Calculations on sodium nickel palladium selenide (Na2Ni2PdSe4) [C2/m] with HSE yield a theoretical band gap of 1.27 eV.

Calculations on In2Ga4TeS3Se2 [Cm] with r2SCAN+D3(BJ) yield an energy of formation of -0.64 eV per atom.

Calculations on MnFePt2Ni4 intermetallic [C222] with HSE (remark: doubtful: the run may have ended in a false, metastable or unconverged electronic or spin state) yield a highest zone-centre vibration of the computed cell of 348.7 cm⁻¹.

With PET-MAD-S 1.6+D3(BJ) (machine-learned potential), we obtain for mercury magnesium sulfide (HgMg3S4) [R3m] an energy of formation of -1.35 eV per atom.

With r²SCAN, we obtain for Nb10CoRh [C2/m] (+3% biaxial strain in the (100) plane, other dimensions held) a density of states within about 0.4 eV of the Fermi level of 0.989 states/eV per atom, an energy relative to the unstrained cell of 37.59 meV/atom and a mean in-plane stress, positive in tension of 11.11 GPa.

With r2SCAN+SOC, we obtain for K3Sc3Se2STe3 [Cm] (-0.8% axial strain in the [100] direction) an energy relative to the unstrained cell of 0.365 meV/atom and a uniaxial stress, positive in tension of -0.510 GPa.

With optB86b-vdW, we obtain for W2Mo intermetallic [Fmmm] a volume of 15.7 Å³ per atom.

Calculations on Na7TaO6 [R3] with r²SCAN yield a volume of 12.9 Å³ per atom.

Calculations on tetragonal GeO2 ([001], [110] shear strain component = +4.5%) with GGA-PBEsol yield an energy relative to the unstrained cell of 8.621 meV/atom and a shear stress of 6.560 GPa.

Calculations on Ta2NbAu6Ga3 [Cmmm] with r²SCAN yield a mean distance from Ta to its 12 nearest neighbours of 2.906 Å.

With PET-OMat-S (machine-learned potential), we obtain for IrIn2 intermetallic [I4/mcm] an elastic constant C44 of 39.10 GPa, a Poisson's ratio (Hill average) of 0.296, a longitudinal speed of sound in a polycrystal of 3.570 km/s, a transverse speed of sound in a polycrystal of 1.920 km/s and an elastic Debye temperature of 231.7 K.

With HSE, we obtain for ReAg8 intermetallic [I4/mmm] a density of states within about 0.2 eV of the Fermi level of 0.338 states/eV per atom, a spin polarisation near the Fermi level of -47.32 % and a largest spin moment on one atom of 3.144 μB.